Computed values

* amorphous InGaZnO4 generated with a cooling rate of 3 K/ps, Ga atom (bonded to 4 O; 2.71 Å from the defect) at an O vacancy (charge +2; the missing O was bonded to 3 Ga; nearest metals Ga at 1.7 Å, Ga at 2.1 Å, Ga at 2.7 Å, Ga at 2.7 Å and In at 3.3 Å): DFT (r2SCAN) (remark: such values missed their lab check; a learned potential made the glass; includes a lasting rearrangement of the glass) ⁷¹Ga quadrupole coupling constant (C_Q) 20.0 MHz, quadrupole asymmetry parameter η 0.68